Computed values

We ran r2SCAN with HSE06's shift on amorphous 61.5TiO2-11.7La2O3-15.6HfO2-11.2SiO2 (mol%) (remark: a learned potential made the glass) and found that its calculated Tauc gap is 4.399 eV and its refractive index at 633 nm is 2.161.